{"formula": "ZnGeAsP", "sg": "I2_12_12_1", "case": "1/1 superlattice", "xc": "LDA", "atomic volume [Å3/atom]": 21}
{"formula": "ScGaInN3", "sg": "Pm", "case": "1/1 superlattice", "xc": "AM05", "calculated energy band gap [eV]": 1.1}